{"compound": "free-standing Hf0.5Zr0.5O2 slab (parent phase: monoclinic P21/c, orientation: (110), cation layers: 8)", "system": "bare, with alternating planes of hafnium and zirconium", "method": "HSE06 on r2SCAN+rVV10 geometries", "remark": "this method missed its lab check; the k-mesh can miss a band edge", "ionisation energy (from the bulk band edge, face with the higher vacuum level) [eV]": 6.80, "ionisation energy (from the bulk band edge, face with the lower vacuum level) [eV]": 6.77}
{"compound": "unsupported 8-cation-layer (011) slab cleaved from ferroelectric o-HfO2 (Pca21)", "system": "polar axis ∥ c, 1×2 cell (74 Å²), OH⁻ adsorption on the (+) face and H⁺ adsorption on the (−) face, 3 each per cell", "method": "one-shot HSE06 on r2SCAN+rVV10 orbitals and geometries", "remark": "this method missed its lab check; it may have no barrier to the lower form; sensitive to the arrangement of H; only metastable; the k-mesh can miss a band edge", "ionisation energy (from the bulk band edge, polarization's positive face) [eV]": 8.92, "ionisation energy (from the bulk band edge, polarization's negative face) [eV]": 6.69}
{"compound": "unsupported 8-cation-layer (001) slab cleaved from ferroelectric o-ZrO2 (Pca21)", "system": "c as polar axis, F⁻ bound to the positive polar surface and F on O sites of the negative one, areal density 1 per 27 Å² each", "method": "one-shot HSE06 on r2SCAN+rVV10 orbitals and geometries", "remark": "this method missed its lab check; the k-mesh can miss a band edge", "ionisation energy (from the bulk band edge, polarization's positive face) [eV]": 7.38, "ionisation energy (from the bulk band edge, polarization's negative face) [eV]": 8.30}